Crystal  Symmetry  Case  Theory  Remark  Result
stannite Ag<sub>2</sub>Se<sub>4</sub>SiZn  -  -  HSE  -  calculated smallest direct gap 1.506 eV
monoclinic CoMnPd<sub>2</sub>  C2/m  -  DFT-LDA  -  magnetic moment 1.44 μB/atom
rhombohedral BiLiO<sub>6</sub>Sc<sub>2</sub>  R3  -  HSE06+BSE  -  binding energy of the lowest direct exciton 0.897 eV; energy of the lowest bright exciton 3.133 eV; refractive index at 589 nm with excitons 2.252
tetragonal AgAsCaS<sub>4</sub>  I-4  I-4 order with 78% unlike pairs  r²SCAN  doubtful: the cells may differ in a second way, such as a distortion that only some of them made, so their differences needn't come from the stated change  energy relative to the I-4 order with 100% unlike pairs -20.55 meV/atom
KCdCO3H  P-6m2  -  DFT-LDA  -  volume 12.7 Å³/atom
Mg2NbSb3  Cmcm  -  SevenNet-l3i5 (machine-learned potential)  -  lowest optical phonon at the zone centre (negative if imaginary) 17.86 cm⁻¹
orthorhombic AgAl<sub>4</sub>IrNiPt  Pmmm  -  PET-OMat-S (machine-learned potential)  -  bulk modulus 156 GPa
tetragonal lead orthogermanate  I4/mmm  -  DFT-LDA  doubtful: it includes the strain energy of another functional's geometry  formation energy -1.63 eV/atom
tetragonal dihafnium nitride  P4<sub>2</sub>/mnm  -  PET-MAD-S 1.6 (machine-learned potential)  -  volume 15.3 Å³/atom
orthorhombic chlorine azide  Cmc2<sub>1</sub>  at 1 GPa  r²SCAN+D3(BJ)  -  volume 15.4 Å³/atom
BaCaRh4In2  P2/m  (001) plane strained biaxially by +3.6%  r²SCAN  -  longest distance from In to its first shell of neighbours 2.740 Å; strain normal to the (001) plane -3.116 %
orthorhombic trifluorophosphine sulfide  Pmn2<sub>1</sub>  -  GLLB-SC  -  calculated smallest direct gap 8.217 eV
cubic BaIn<sub>3</sub>  Pm-3m  -  GGA-PBEsol  without LO-TO splitting  highest zone-center phonon 121 cm-1
orthorhombic Al<sub>2</sub>AuPd<sub>6</sub>  Fmmm  -  GGA-PBEsol  -  calculated band gap 0.00 eV
rhombohedral Al<sub>3</sub>Hf<sub>2</sub>Ni  R-3m  -  GGA-PBEsol  -  bulk modulus 139 GPa
CAl4Cl6O  R3m  at 1 GPa  HSE06+D3  -  lattice constant a 12.31 Å; lattice constant c 6.917 Å; density 1.914 g/cm³; mean distance to the nearest neighbour 1.944 Å; shortest distance from O to its first shell of neighbours 1.132 Å; longest distance from O to its first shell of neighbours 1.132 Å